r2SCAN predicts that Y4Al4O11 [P1] has a magnetization M of 0.00 μB/atom. r2SCAN gives LiInSn2 [P4/mmm] a magnetization M of 0.00 μB/atom. r2SCAN gives orthorhombic CsAcSiO4 [P212121] a magnetization M of 0.00 μB/atom. r2SCAN predicts that CoNi4 [I4/m] has a magnetization M of 0.96 μB/atom.